Sc4Rh2Ga (R-3m, #166) | HISS | density of states within about 0.2 eV of the Fermi level 0.368 states/eV per atom
VCr2Mn (I4/mmm, #139), (100)-oriented surface, 6.0 Å film | r2SCAN (remark: doubtful) | density of states within about 0.2 eV of the Fermi level 0.727 states/eV per atom | spin polarisation near the Fermi level -17.60 % | largest spin moment on one atom 2.914 μB